Compound  Case  Method  Remark  Energy of the transition state less that on the clean surface, both relative to the gas [eV]
reaction Ni(CH2CHCH2)(Cp)* → Ni(cyclo[CCHCHCHCH])(CH2CHCH2)* + H* on Ni/Si-terminated NiSi(111) precovered with 7.8 Ni per nm²  1.16 nm² cell  r2SCAN+rVV10//rev-vdW-DF2  the same calculation in rev-vdW-DF2 missed its lab check on clean surfaces' barriers; it binds differently on the clean surface  -2.56